compound, symmetry, functional, result
AgBiP2Se6, R-3, r²SCAN+rVV10, electron effective mass 0.36 m_e
Y2Ni3RuAs4, P-4m2, DFT-r2SCAN, elastic constant (C11) 191 GPa; elastic constant (C12) 109 GPa; elastic constant (C13) 114 GPa; elastic constant (C33) 218 GPa; elastic constant (C44) 65.3 GPa; elastic constant (C66) 46.6 GPa
SrReO4F, C2/m, DFT-r2SCAN, volume 19.6 Å³/atom
Fe2Ni7, P-62m, DFT-r2SCAN, formation energy -0.01 eV/atom
Cs4TlI5, I4, r²SCAN+rVV10 shifted to the HSE06 gap, refractive index at long wavelengths 1.81; electronic permittivity 3.26; refractive index at 589 nm 1.86; birefringence at long wavelengths 0.004; birefringence at 589 nm 0.001; Abbe number 20
Sr2TiMoO6, C2/m, r²SCAN+U, distance to the next valence band of its spin 0.00 eV
NaGaOS, Pmc21, r²SCAN shifted to the HSE06 gap, refractive index at long wavelengths 1.89; electronic permittivity 3.57; refractive index at 589 nm 1.94; birefringence at long wavelengths 0.180; birefringence at 589 nm 0.209; Abbe number 25
Fe3Pt5, C2/c, DFT-r2SCAN, nearest neighbours (Fe–Pt) 2.62 Å